Calculated properties

## Ga2S2Te (space group I41md), substitutional iron impurity at the gallium site, substituted fraction x = 1/16
PET-OMat-S (machine-learned potential) results
energy of substitution: 1.5 eV

## BiPdTi6 (space group Pm-3), substitutional germanium impurity at the bismuth site, substituted fraction x = 1/4
hybrid DFT (HSE06) results
energy of substitution: -1.4 eV

## BiCa8Sb5 (space group I-4), substitutional indium impurity at the antimony site (site 1 of 2), substituted fraction x = 1/10
DFT (PBEsol) results
energy of substitution: 1.0 eV

## TaAs (space group I41md), Bi substituting for As, 1 in 18
optB88-vdW results
remark: doubtful: it includes the strain energy of another functional's geometry
energy of substitution: 2.8 eV

## CuBS2 (space group I-42d), substitutional zirconium impurity at the copper site, substituted fraction x = 1/10
N12 results
remark: doubtful: it includes the strain energy of another functional's geometry
energy of substitution: 2.8 eV

## HgAg2SiSe3Te (space group Cm), substitutional sulfur impurity at the selenium site (site 2 of 2), substituted fraction x = 1/12
PET-OMAD-S (machine-learned potential) results
energy of substitution: -0.2 eV

## Ga3Al4P2As5 (space group R3m), Ge substituting for As (site 1 of 5), 1 in 15
hybrid DFT (HSE06) results
remark: doubtful: it includes the strain energy of another functional's geometry
energy of substitution: 1.7 eV

## Cs2PdS2 (space group Immm), Cl substituting for S, 1 in 14
hybrid DFT (HSE06) results
energy of substitution: -0.1 eV

## Cd3SSe2 (space group P3m1), substitutional gallium impurity at the cadmium site (site 3 of 6), substituted fraction x = 1/18
DFT (r2SCAN) results
energy of substitution: 1.0 eV

## RuZr6Te2 (space group P31m), substitutional selenium impurity at the tellurium site, substituted fraction x = 1/6
SevenNet-l3i5 (machine-learned potential) results
energy of substitution: -0.6 eV

## Ga2In (space group Fd-3m), substitutional mercury impurity at the indium site, substituted fraction x = 1/8
BEEF-vdW results
remark: doubtful
energy of substitution: 0.2 eV

## Fr2Na3I5 (space group C2/m), Ag substituting for Na (6-fold site), 1 in 9
DFT (r2SCAN) results
energy of substitution: 2.6 eV

## AlIn5P4Sb2 (space group P3m1), substitutional arsenic impurity at the antimony site (site 1 of 2), substituted fraction x = 1/6
PET-OMat-S+D3(BJ) (machine-learned potential) results
energy of substitution: -0.6 eV

## Hf4SiN2 (space group Cmcm), In substituting for Si, 1 in 4
DFT (r2SCAN) results
energy of substitution: 2.0 eV

## MgCa2Se3 (space group Immm), substitutional sulfur impurity at the selenium site (site 2 of 2), substituted fraction x = 1/15
DFT (r2SCAN) results
energy of substitution: -0.3 eV

## Zr3HfCN3 (space group P4mm), substitutional lead impurity at the zirconium site (next to 6 N), substituted fraction x = 1/12
hybrid DFT (HSE06) results
remark: doubtful: it includes the strain energy of another functional's geometry
energy of substitution: 7.2 eV

## BiPtBa (space group P-6m2), substitutional cesium impurity at the barium site, substituted fraction x = 1/8
DFT (r2SCAN) results
energy of substitution: 2.2 eV

## Zn2Ba2PAsO (space group Cm), substitutional mercury impurity at the zinc site (site 2 of 2), substituted fraction x = 1/8
DFT (r2SCAN) results
energy of substitution: 1.3 eV

## Sc5Si3 (space group P63/mcm), substitutional tantalum impurity at the scandium site (8-fold site), substituted fraction x = 1/30
DFT (PBEsol) results
energy of substitution: 0.6 eV

## Ge-III, substitutional nickel (site 1 of 2), substituted fraction x = 1/48
DFT (r2SCAN) results
remark: doubtful
energy of substitution: 1.5 eV

## Sc5As4Se (space group C2/m), substitutional bismuth impurity at the arsenic site (site 2 of 2), substituted fraction x = 1/12
DFT (PBEsol) results
energy of substitution: 1.9 eV

## FeLa2LiO6 (space group R-3), substitutional gallium impurity at the iron site, substituted fraction x = 1/4
hybrid DFT (HSE06) results
remark: not the ground state
energy of substitution: 2.8 eV

## ZrTiNb2N4 (space group P3m1), S substituting for N (next to 3 Nb and 3 Ti), 1 in 16
DFT (PBEsol) results
energy of substitution: 2.4 eV

## SnGa2Ti5 (space group Fmmm), substitutional germanium impurity at the tin site, substituted fraction x = 1/4
DFT (r2SCAN) results
energy of substitution: -0.7 eV